First-principles data

- IrFe3 [P4/mmm, #123]: r2SCAN modulus of rigidity 104 GPa, Young's modulus E 269 GPa, ν 0.29, density ρ 11.7 g cm⁻³, bulk modulus (K) 218 GPa, universal elastic anisotropy index 0.56
- Rh2ZnIn [Fm-3m]: r2SCAN modulus of rigidity 76.2 GPa, Young's modulus E 201 GPa, ν 0.32, density ρ 10.8 g cm⁻³, bulk modulus (K) 183 GPa, universal elastic anisotropy index 0.37